Computed values

Crystal; Functional; Most stable charge with Fermi level in mid gap [e]; Highest stable charge [e]; Lowest stable charge [e]
substitutional Si on the B site (Si_B) in freestanding monolayer h-BN; HSE06 hybrid DFT; 0.00; 1; -1